Calculated properties

Compound, Symmetry, Case, Method, Result
NbSiAs, P4/nmm, -, MGGAC, density of states within about 0.4 eV of the Fermi level 0.224 states/eV per atom
Co₄HfZn, "F4̄3m, cubic", -, GGA-PBEsol, density of states within about 0.4 eV of the Fermi level 1.236 states/eV per atom; spin polarisation near the Fermi level -43.04 %; shear modulus (Hill average) 77.63 GPa; Young's modulus (Hill average) 206.5 GPa; elastic constant C11 288.8 GPa; elastic constant C12 159.4 GPa
PbPt₅, "Cmmm, orthorhombic", -, r2SCAN+SOC, density of states within about 0.4 eV of the Fermi level 0.764 states/eV per atom
Cu2SnSb, P-6m2, -, MS2, density of states within about 0.4 eV of the Fermi level 0.370 states/eV per atom
Ni₃Sn, "Pmmn, orthorhombic", -, optB88-vdW, density of states within about 0.4 eV of the Fermi level 0.878 states/eV per atom
NbPt₂, "Immm, orthorhombic", -, GGA-PBEsol, density of states within about 0.4 eV of the Fermi level 0.551 states/eV per atom
Zr4Mn, I4/m, -, LDA, density of states within about 0.4 eV of the Fermi level 1.194 states/eV per atom
CoFeIr₄Mo₂, "Pmmm, orthorhombic", 2/2 superlattice, rVV10, density of states within about 0.4 eV of the Fermi level 0.889 states/eV per atom